Simulation summary

| compound | case | functional | remark | result |
|---|---|---|---|---|
| Si–O bond cleavage in SiF₃-OB(OH)₂ (a borosilicate glass cluster model) by HF in aqueous solution | with 3 extra explicit water molecules and 1 M etchant, via an associative route | DLPNO-CCSD(T)/CBS//B3LYP-D4 plus ωB97M-V/SMD solvation | this method missed its lab check | effective activation Gibbs energy at 25 °C (maximum rise above the lowest preceding minimum, reactants included) 38.8 kJ/mol; log10 of the Eyring rate constant per bond (s⁻¹) at 25 °C and 1 M etchant 6.0 |
| aqueous cleavage of the Si-N bond of SiF2-NH in the ring SiF2NH(SiH2NH)2 (a cluster model of silicon nitride) by F⁻ | 3 extra explicit H2O, [etchant] = 1 M, associative alternative to the lowest pathway found | PBE0-D3(BJ)/SMD//B3LYP-D4 | this method missed its lab check; ωB97M-V's Si-N barriers are far below those from measured etch rates | effective activation Gibbs energy at 25 °C (maximum rise above the lowest preceding minimum, reactants included) 76.6 kJ/mol |
| attack of two HF molecules in water that cleaves the Si–O bond of Si(OH)₃-OSi(OH)₃ (a molecular model of SiO₂) | with 3 extra waters treated explicitly, 1 mol L⁻¹ preassembled etchant, via an associative path other than the lowest path identified | ωB97M-V/C-PCM//B3LYP-D4 | this method missed its lab check | effective activation Gibbs energy at 25 °C (maximum rise above the lowest preceding minimum, reactants included) 53.6 kJ/mol |
| aqueous-phase hydrolysis of the Si-N linkage by H₃O⁺ in the Si(CH₃)₂(NH₂)-NHSiH₃ cluster representing SiCN | with 3 extra explicit water molecules and 1 M etchant, via an associative route | LC-ωPBE-D3(BJ)/SMD//B3LYP-D4 | this method missed its lab check; ωB97M-V's Si-N barriers are far below those from measured etch rates | effective activation Gibbs energy at 25 °C (maximum rise above the lowest preceding minimum, reactants included) 48.1 kJ/mol; log10 of the Eyring rate constant per bond (s⁻¹) at 25 °C and 1 M etchant 4.4 |
| Si–N bond cleavage by HF₂⁻ at Si(NH₂)₂-NH in the Si(NH₂)₂NH(SiH₂NH)₂ ring (silicon nitride cluster model) in aqueous solution | with 3 extra explicit water molecules and 1 M etchant, via an associative route | ωB97M-V/C-PCM//B3LYP-D4 | this method missed its lab check; ωB97M-V's Si-N barriers are far below those from measured etch rates | effective activation Gibbs energy at 25 °C (maximum rise above the lowest preceding minimum, reactants included) 57.5 kJ/mol; log10 of the Eyring rate constant per bond (s⁻¹) at 25 °C and 1 M etchant 2.7 |
| aqueous oxidation of the Si-Si bond of SiH(GeH3)(SiH3)-SiH3 (a cluster model of SiGe) by peracetic acid | oxidation by a one-step mechanism, 1 mol dm⁻³ etchant, 3 explicit water molecules added | ωB97M-V/C-PCM//B3LYP-D4 | this method missed its lab check | effective activation Gibbs energy at 25 °C (maximum rise above the lowest preceding minimum, reactants included) 127.9 kJ/mol; log10 of the Eyring rate constant per bond (s⁻¹) at 25 °C and 1 M etchant -9.6 |
| splitting by HF, with water as the solvent, of the Si–O bond in the SiH₂(SiH₃)-OH cluster used to model silicon | with 3 extra explicit water molecules and 1 M etchant, via an associative route | r²SCAN-D4/SMD//B3LYP-D4 | this method missed its lab check | effective activation Gibbs energy at 25 °C (maximum rise above the lowest preceding minimum, reactants included) 48.0 kJ/mol; log10 of the Eyring rate constant per bond (s⁻¹) at 25 °C and 1 M etchant 4.4 |
| oxidative attack of aqueous H₂O₂, accompanied by the H₃O⁺ ion, on the In–As bond of the In(OH)₂(H₂O)-AsH₂ cluster representing InAs | 3 extra waters included explicitly, relative to the preassociated etchant at 1 M, multistep oxidation path | PBE0-D3(BJ)/SMD//B3LYP-D4 | this method missed its lab check; B3LYP-D4 and ωB97M-V disagree, so the saddle may be misplaced; the metal has fewer neighbors than in many solids, so may react far more easily than its film; the metal may hold too few waters; ωB97M-V's barriers on metals are below measured ones | activation free energy at 25 °C (largest rise from the reactants or any earlier minimum, on or off the pathway) 100.5 kJ/mol; log10 of the Eyring rate constant per bond (s⁻¹) at 25 °C and 1 M preassociated etchant -4.8 |
| aqueous cleavage of the Si-N bond of Si(SiH3)(NH2)2-NHSiH3 (a cluster model of silicon-rich nitride) by HF | 3 extra explicit H2O, [etchant] = 1 M, second alternative to the lowest path found, associative | PBE0-D3(BJ)/SMD//B3LYP-D4 | this method missed its lab check; ωB97M-V's Si-N barriers are far below those from measured etch rates | effective activation Gibbs energy at 25 °C (maximum rise above the lowest preceding minimum, reactants included) 77.8 kJ/mol |
| wet-etch step in which HF in water breaks the Si-C bond of the SiC or SiCO model cluster Si(CH₂SiH₃)₂(OH)-CH₂SiH₃ | 1 M etchant, +3 explicit H2O, dissociative route | r²SCAN-D4/SMD//B3LYP-D4 | this method missed its lab check | effective activation Gibbs energy at 25 °C (maximum rise above the lowest preceding minimum, reactants included) 134.6 kJ/mol; log10 of the Eyring rate constant per bond (s⁻¹) at 25 °C and 1 M etchant -10.8 |
| aqueous cleavage of the Si-Si bond of Si(SiH3)(NH2)(OH)-SiH3 (a cluster model of silicon with nitrogen) by OH⁻ | with 3 extra explicit water molecules and 1 M etchant, via an associative route | ωB97M-V/C-PCM//B3LYP-D4 | this method missed its lab check | effective activation Gibbs energy at 25 °C (maximum rise above the lowest preceding minimum, reactants included) 44.4 kJ/mol; log10 of the Eyring rate constant per bond (s⁻¹) at 25 °C and 1 M etchant 5.0 |
| aqueous cleavage of the Si-H bond of Si(OSiH3)3-H (a cluster model of silicon's native oxide) by F⁻ with NH4⁺ | associative reaction path, 1 M etchant as a preformed complex, 3 added explicit waters | ωB97M-V/SMD//B3LYP-D4 | this method missed its lab check; B3LYP-D4 and ωB97M-V disagree, so the saddle may be misplaced | effective activation Gibbs energy at 25 °C (maximum rise above the lowest preceding minimum, reactants included) 77.5 kJ/mol; log10 of the Eyring rate constant per bond (s⁻¹) at 25 °C and 1 M preassociated etchant -0.8 |